Simulation summary

Formula & Space group & Functional & Result \\
\hline
Ag2HfF6 (silver hafnium fluoride) & C2/c & r2SCAN meta-GGA & computed minimum direct band gap 2.68 eV; computed Eg (with SOC) 2.55 eV \\
intermetallic Ca2Mg3In2 & C2/m & r2SCAN meta-GGA & lightness (L*) 85; a* (CIELAB colour) 0.00; b* coordinate in CIELAB colour space 3; C* value in CIELAB color space 3 \\
NaAsF4 & P21/c & r²SCAN+rVV10 & hole density-of-states effective mass 4.3 m_0; NV (300 K) 2.3e+20 per cm³; E(VB) − E(VB−1) 0.00 eV \\
YNi6P4 (yttrium nickel phosphide) & P-6m2 & r2SCAN meta-GGA & unscreened intraband plasma energy 3.37 eV; minimum principal-axis bare plasma energy ħω_p,min 3.02 eV; lowest plasmon energy 20.03 eV; solar absorptivity of the opaque material 47 %; fraction of daylight transmitted by a 10-nm-thick film 34 %; hyperbolic bandwidth 0.00 eV \\
Co2Ni8Zn & C2/m & r2SCAN meta-GGA & bulk modulus 208 GPa \\
Sc2Ni5As3 (scandium nickel arsenide) & Cmc21 & r2SCAN meta-GGA & electron occupation of the 3d subshell per scandium atom 2.0; occupied Sc 3d band centre relative to EF -2.66 eV; electron occupation of the 3d subshell per nickel atom 8.9; occupied Ni 3d band centre relative to EF -2.00 eV; electron occupation of the 4s subshell per arsenic atom 1.6; occupied As 4s band centre relative to EF -12.48 eV \\
Ta2Ni4Zn3 & P-3m1 & r2SCAN meta-GGA & plasma frequency 3.56 eV; √⟨v_F²⟩ 3.10 ×10⁵ m/s; interconnect figure of merit ρλ 13.1 ×10⁻¹⁶ Ω m²; smallest principal plasma frequency 3.50 eV; largest principal value of ωp 3.68 eV; ρ × λ (best axis) 12.5 ×10⁻¹⁶ Ω m² \\
Y3MgCo8 & R3m & r2SCAN meta-GGA & Bader volume averaged over Y sites 14.5 Å3; Bader volume averaged over Mg sites 6.0 Å3; Bader volume averaged over Co sites 16.3 Å3 \\
Y2ZrInO (yttrium zirconium indium oxide) & P4/mmm & r2SCAN meta-GGA & DOS at EF 0.50 per eV per atom \\
ScNiAl5 & P4/mmm & r2SCAN meta-GGA & absorption cross section per unit volume of a small sphere in water from 400 to 700 nm 11 μm²/μm³; absorption cross section per unit volume of a small sphere in water from 700 to 1350 nm 5.7 μm²/μm³ \\
La2CuZn4Ge3 (lanthanum copper zinc germanide) & P-4m2 & r2SCAN meta-GGA & ΔHf -0.52 eV/atom \\
NH4AlBP2O8(OH) & P21/c & r2SCAN meta-GGA & E_above_hull 0.0 meV atom⁻¹; cohesive energy 5.06 eV/atom; calculated density 2.46 g/cm^3 \\
In4SbSe3 & I4/mmm & r²SCAN+rVV10 & lightness (L*) 67; a* (CIELAB colour) 2; b* coordinate in CIELAB colour space -8; C* value in CIELAB color space 8 \\
Ba(H2PO4)2 & Pccn & r²SCAN shifted to the HSE06 gap & a-axis refractive index at 589 nm 1.61; nb(589 nm) 1.56; index of refraction along c at a wavelength of 589 nm 1.58 \\
MgB2O4 & C2/c & r2SCAN meta-GGA & electron mass 9° off the a-axis 0.46 m_0; effective mass of electrons along the crystallographic b axis 0.53 m_0; electron m* at 9° relative to the a–b plane normal 0.87 m_0 \\
Ba2HgS5 (barium mercury sulfide) & Pnma & r²SCAN+rVV10 & Bader volume averaged over Ba sites 25.8 Å3; Bader volume averaged over Hg sites 27.2 Å3; Bader volume averaged over S sites 28.0 Å3 \\
CaNi3ZnC (calcium nickel zinc carbide) & P6/mmm & r2SCAN meta-GGA & plasma frequency 2.55 eV; √⟨v_F²⟩ 3.44 ×10⁵ m/s; interconnect figure of merit ρλ 29.0 ×10⁻¹⁶ Ω m²; smallest principal plasma frequency 2.34 eV; largest principal value of ωp 2.65 eV; ρ × λ (best axis) 28.6 ×10⁻¹⁶ Ω m² \\
Y4GeAs2Se & P2/m & HSE06 hybrid DFT & computed band gap 0.00 eV \\
Ba2RhZn3Ge4 & P-4m2 & r2SCAN meta-GGA & reflectance at 450 nm 50 %; reflectance at 550 nm 56 %; reflectance at 633 nm 52 %; reflectance at 650 nm 53 % \\
ordered Cd0.5Zn0.5O & Pna21 & r2SCAN meta-GGA & bulk modulus 127 GPa \\
RbAg2IrCl6 (rubidium silver iridium chloride) & R-3 & HSE06 hybrid DFT & computed minimum direct band gap 3.69 eV; computed Eg (with SOC) 3.61 eV; computed smallest same-k valence-to-conduction gap with SOC 3.62 eV \\
La7Ir4Pd & Cm & r2SCAN meta-GGA & atomic volume 28.3 A^3/atom \\
K3Tl4InBr8 & R-3m & r²SCAN+rVV10 & E(VB) − E(VB−1) 1.69 eV \\
Mn2IBrCl2 & R3m & r²SCAN+U+rVV10 & hydrostatic pressure coefficient of the energy gap -101 meV/GPa; computed hydrostatic deformation potential of the gap (dE_g/dlnV) 2.00 eV; computed rate of change of the minimum vertical gap with the natural logarithm of volume 1.40 eV; d ln M/d ln V 0.01; inverse volume compressibility 19.8 GPa \\
Cs2MgH4 & Pnma & r2SCAN meta-GGA & computed band gap 4.30 eV \\
K2CaMgAs2 (potassium calcium magnesium arsenide) & P-4m2 & r²SCAN+rVV10 & average electron effective mass 0.21 m_0 \\
intermetallic Fe2CoPdPt4 & P4mm & r2SCAN meta-GGA & DOS at EF 0.74 per eV per atom \\
WMnIr2 & P4/mmm & r2SCAN meta-GGA & rigidity modulus 174 GPa; elastic modulus 433 GPa; Poisson's ratio (μ) 0.24; calculated density 18.4 g/cm^3; inverse volume compressibility 281 GPa; universal elastic anisotropy (AU) 0.46 \\
V2MoGe (vanadium molybdenum germanide) & P42/mmc & r2SCAN meta-GGA & reflectance at 450 nm 58 %; reflectance at 550 nm 61 %; reflectance at 633 nm 61 %; reflectance at 650 nm 60 % \\
Cu3ZnF8 & P1 & r2SCAN meta-GGA & Cu–F nearest-neighbor distance 1.83 angstrom; Zn–F nearest-neighbor distance 1.89 angstrom \\
HfFeGe (hafnium iron germanide) & P-62m & r2SCAN meta-GGA & elastic constant C11 247 GPa; elastic constant C12 85.7 GPa; elastic constant C13 113 GPa; elastic constant C33 195 GPa; elastic constant C44 123 GPa \\
intermetallic Ca2Mg3Au2Ga & Cm & r2SCAN meta-GGA & lightness (L*) 82; a* (CIELAB colour) -1; b* coordinate in CIELAB colour space -1; C* value in CIELAB color space 1 \\